{"formula": "alpha-Al2O3", "sg": "R-3c", "case": "interstitial Ta, in its lowest form at each charge", "xc": "r2SCAN meta-GGA", "remark": "the supercell may bias an open shell's anisotropy; not checked against measurements", "lowest principal value of the elastic dipole (positive if it expands the crystal) (charge +1, Fermi level at the valence band top) [eV]": 34.5, "middle principal value of the elastic dipole (positive if it expands the crystal) (charge +1, Fermi level at the valence band top) [eV]": 34.5, "highest principal value of the elastic dipole (positive if it expands the crystal) (charge +1, Fermi level at the valence band top) [eV]": 41.7}
{"formula": "HfSiO4", "sg": "I41/amd, No. 141", "case": "Al_Si-V_O, ground-state structure at each charge state q", "xc": "HSE06 hybrid DFT", "remark": "not checked against measurements", "lowest principal value of the elastic dipole (positive if it expands the crystal) (charge +1, Fermi level at the valence band top) [eV]": -2.5, "middle principal value of the elastic dipole (positive if it expands the crystal) (charge +1, Fermi level at the valence band top) [eV]": 3.6, "highest principal value of the elastic dipole (positive if it expands the crystal) (charge +1, Fermi level at the valence band top) [eV]": 14.1}
{"formula": "bixbyite In2O3", "case": "Zn_In-Zr_In, ground-state structure at each charge state q", "xc": "DD-r2SCAN", "remark": "the supercell may bias an open shell's anisotropy; not checked against measurements", "lowest principal value of the elastic dipole (positive if it expands the crystal) (charge +1, Fermi level at the valence band top) [eV]": -4.5, "middle principal value of the elastic dipole (positive if it expands the crystal) (charge +1, Fermi level at the valence band top) [eV]": -3.2, "highest principal value of the elastic dipole (positive if it expands the crystal) (charge +1, Fermi level at the valence band top) [eV]": -1.5}
{"formula": "diamond cubic Si", "sg": "Fd-3m", "case": "Se on Si's site next to Sn on Si's site, in its lowest form at each charge", "xc": "HSE06 hybrid DFT", "lowest principal value of the elastic dipole (positive if it expands the crystal) (charge +2, Fermi level at the valence band top) [eV]": 9.7, "middle principal value of the elastic dipole (positive if it expands the crystal) (charge +2, Fermi level at the valence band top) [eV]": 10.6, "highest principal value of the elastic dipole (positive if it expands the crystal) (charge +2, Fermi level at the valence band top) [eV]": 10.6}
{"formula": "Au", "case": "Ta_Au-V_Au, most stable configuration on the diffusion path", "xc": "RPBE", "remark": "the same calculation in PBEsol missed its lab check", "lowest principal value of the elastic dipole (positive if it expands the crystal) [eV]": -6.2, "middle principal value of the elastic dipole (positive if it expands the crystal) [eV]": -5.6, "highest principal value of the elastic dipole (positive if it expands the crystal) [eV]": -5.6}
{"formula": "GaN", "case": "Mg_Ga-Li_i, ground-state structure at each charge state q", "xc": "DD-r2SCAN", "remark": "not checked against measurements", "lowest principal value of the elastic dipole (positive if it expands the crystal) (charge 0) [eV]": 6.8, "middle principal value of the elastic dipole (positive if it expands the crystal) (charge 0) [eV]": 8.9, "highest principal value of the elastic dipole (positive if it expands the crystal) (charge 0) [eV]": 10.2}
{"formula": "baddeleyite-type HfO2", "case": "Sr_Hf-W_Hf, ground-state structure at each charge state q", "xc": "DD-r2SCAN", "remark": "not checked against measurements", "lowest principal value of the elastic dipole (positive if it expands the crystal) (charge 0) [eV]": 4.6, "middle principal value of the elastic dipole (positive if it expands the crystal) (charge 0) [eV]": 12.1, "highest principal value of the elastic dipole (positive if it expands the crystal) (charge 0) [eV]": 15.1}
{"formula": "rhombohedral LaAlO3", "sg": "R-3c, No. 167", "case": "Mg_Al-Si_Al, ground-state structure at each charge state q", "xc": "HSE06 hybrid DFT", "remark": "rough, as the host's stress is far from linear; not checked against measurements", "lowest principal value of the elastic dipole (positive if it expands the crystal) (charge 0) [eV]": 2.3, "middle principal value of the elastic dipole (positive if it expands the crystal) (charge 0) [eV]": 2.6, "highest principal value of the elastic dipole (positive if it expands the crystal) (charge 0) [eV]": 3.7}